Crystal, Space group, Case, Functional, Remark, Result
MnFeF5(10-2) surface, C2/c, "F termination above MnFeF3, from the bulk band edges", r2SCAN+U, -, electron affinity 4.76 eV
CsCl-type BaSe(110) surface, -, BaSe termination above BaSe, r2SCAN+rVV10, -, outer atoms move out from slab middle (Ba) -0.08 Å; outer atoms move out from slab middle (Se) -0.01 Å
Tb3Tl5(111) surface, Cmcm, Tb termination above Tb and 2 Tl, r²SCAN, -, surface energy 0.80 J/m²
MgMo2O7, P2_1/c, "neutral Va_Mo center, site 4e at 0.29 0.13 0.13, Mo-rich", r²SCAN, -, change of net moment 0.0 μB
YCrO4(110) surface, I4_1/amd, 2 O termination above YCr, r²SCAN, -, work function 5.00 eV
LiYW2O8(011) surface, P2/c, half a layer of Li2O2 termination above O, r²SCAN, -, computed gap at face 4.05 eV
CuAu-type In0.5Ga0.5As, -, "Be_Ga-Va_Ga complex, an ordered alloy", HSE06, Be_Ga–v_Ga(-1) can rearrange into a lower defect; Be_Ga–v_Ga can rearrange into a lower defect; v_Ga can rearrange into a lower defect, binding energy (positive if they attract) (Be_Ga(-1) + v_Ga(-1) + h⁺ → Be_Ga–v_Ga(-1)) 0.09 eV
BiCuW2O8, P-1, "F on O's site, site 2i at 0.5 0.73 0.92", r2SCAN with HSE06 band edges, further charges may be stable, unpaired electrons (charge +1) 0.00; unpaired electrons (charge 0) 1
MgMn2O4(110) surface, Cm, "half a layer of Mn termination above Mn and 4 O, from the bulk band edges", r2SCAN+U, -, ionization energy 3.40 eV
BaBi2B4O10(001) surface, P2_1/c, "O termination above BO3, BiO, BaBi, O, B, 2 B, O, O, 2 O, 2 O, O, O, 2 B, B, O and BaBi2O, from the bulk band edges", HSE06, -, electron affinity 1.65 eV
KNaS, Pnma, Tb_Na center, DD-RSH-CAM, further charges may be stable; 4f levels left out, transition level above valence band (+2/+1) 4.05 eV; transition level below conduction band (+2/+1) 0.83 eV
tetragonal SnO, -, F_O-Y_Sn complex, HSE06, F_O–Y_Sn(0) has rearranged away from the named sites, net spin moment (charge 0) 0 μB
Ca4Mn2O7(201) surface, Cmce, "CaO termination above 2 O, Ca, Mn and O, from the bulk band edges", HSE06, -, electron affinity 0.60 eV
Sr2BN2Cl, Pnma, "(201) surface, ending in Cl over Sr", r²SCAN, -, outer atoms move out from slab middle (Cl) -0.05 Å
c-In2O3, -, F_O-F_O complex, HSE06, -, net spin moment (charge +2) 0 μB
Zn2Sc2O5, R3m, "(11-20) surface, ending in Zn2Sc2O5 over Zn2Sc2O5, from the bulk band edges", HSE06, -, ionization energy 6.11 eV
Ba3(BO3)P, P6_3/mmc, Va_P center, DD-RSH-CAM, further charges may be stable, transition level above valence band (+3/+2) 0.02 eV; transition level below conduction band (+3/+2) 2.86 eV; transition level above valence band (+2/+1) 1.17 eV; transition level below conduction band (+2/+1) 1.71 eV
K3MnCrO8, R3m, self-trapped hole polaron, r²SCAN, -, trapping energy 0.41 eV; level above valence band 1.05 eV; distortion energy 0.64 eV; hopping barrier 0.19 eV
GeSi64(110) surface, P-43m, 16 Si termination above 16 Si and 16 Si, r²SCAN, -, work function 5.04 eV
NbO(AsO4), P4/n, As vacancy, r2SCAN with HSE06 band edges, further charges may be stable, zero phonon line (hole capture at charge -1) 2.67 eV; relaxation energy (hole capture at charge -1) 1.52 eV; emission peak if radiative (hole capture at charge -1) 1.15 eV; emission width at 300 K (hole capture at charge -1) 0.70 eV
TiNiSi-type MnNiGe(100) surface, -, Mn termination above Ni, r²SCAN, -, surface energy 1.42 J/m²
GaMoF6(0001) surface, R-3, half a layer of Ga termination above 3 F, r2SCAN+U, -, filled surface states above valence top 0.78 eV; empty surface states below conduction bottom 1.94 eV; tensile surface stress averaged over directions 0.2 N/m
spinel CuFeCr4S8(311) surface, -, "S (out of 3 S) termination above Cr, 3 S, S and Cu and, on the other side, 2 S (out of 3 S) termination above S and Fe", r²SCAN, -, mean surface energy 0.92 J/m²; mean tensile surface stress averaged over directions 0.4 N/m
Ba3Bi2(PO4)4(110) surface, C2/c, O (out of 3 O) termination above 2 O (out of 3 O) and Ba, r²SCAN, -, outer atoms move out from slab middle (O) -0.13 Å
TbMgCo4(100) surface, F-43m, half a layer of Mg termination above 2 Co, r²SCAN, 4f moments left out, moment within spheres of topmost atoms (Co) 1.78 μB
Sr2SnS4, Ama2, Sr_Sn center, HSE06, -, transition level above valence band (+3/+2) 0.41 eV; transition level below conduction band (+3/+2) 3.20 eV; transition level above valence band (+2/0) 1.25 eV; transition level below conduction band (+2/0) 2.36 eV; transition level above valence band (0/-2) 1.64 eV; transition level below conduction band (0/-2) 1.96 eV
CaBi2O4, C2/c, "(11-1) surface, ending in O over Bi, BiO, 2 O, O and Bi", r²SCAN, -, surface energy 0.37 J/m²
AgInGeTe4, I-4, In_Ag center, r2SCAN+rVV10 with HSE06 band edges, -, unpaired electrons (charge +2) 0.00; unpaired electrons (charge +1) 1
SrAs2O6, P-31m, H_i center, r2SCAN with HSE06 band edges, -, zero phonon line (hole capture at charge -1) 4.45 eV; relaxation energy (hole capture at charge -1) 1.41 eV; emission peak if radiative (hole capture at charge -1) 3.05 eV; emission width at 300 K (hole capture at charge -1) 0.75 eV
LaAs2, Cc, "O_As center, site 4a at 0.2 0.38 0.1", HSE06, -, transition level above valence band (+1/-1) 0.75 eV; transition level below conduction band (+1/-1) 0.30 eV
SiGe, F-43m, "P migration by the interstitial mechanism, ordered zinc-blende, charge -1", HSE06, -, migration barrier (in all three dimensions) 0.71 eV
LaMg3Bi3, R-3, "Ca_La center, in the growth that favours it most", r2SCAN+rVV10 with HSE06 band edges, -, formation energy with Fermi level at valence band top (charge 0) 0.63 eV; formation energy with Fermi level at valence band top (charge -1) 0.64 eV